compound	symmetry	system	theory	remark	result
zinc-blende InP	F-43m	P on In's site next to Sn on In's site, charge +1, atom: Sn with 4 P at 2.49 to 2.54 Å, part of the defect	r²SCAN	-	net Bader charge on Sn in the ground state 0.99 e
monoclinic HfO2	-	complex formed by a tin dopant on a hafnium site and a tin dopant on a hafnium site (Sn(Hf)–Sn(Hf)), charge -2, atom: Sn with 6 O at 1.98 to 2.14 Å, part of the defect	r²SCAN	-	net Bader charge on Sn in the ground state 2.54 e
hydroxylated wurtzite ZnO(0001), with 5.6 bridging OH per nm²	-	Sn atom (in ClHOSn; bonded to O and Cl, and to 2 O of the surface) of the adsorbed product of the step O-SnCl3* + H2O → O-SnCl2(OH)* + HCl (earlier: SnCl4 binds at O-H and loses Cl as HCl), coverage 0.92 per nm²	r2SCAN on r2SCAN+rVV10 geometries	the slab has an unscreened polarization field; the product may have lower forms	net Bader charge of the tin atom in the ground state 2.26 e
an extra Sn atom in amorphous Si4O5N2	-	charge 0, mean over cells' lowest sites	r²SCAN	a learned potential made the glass	Bader charge on the Sn atom 0.93 e; total spin moment M_tot 0.0 μ_B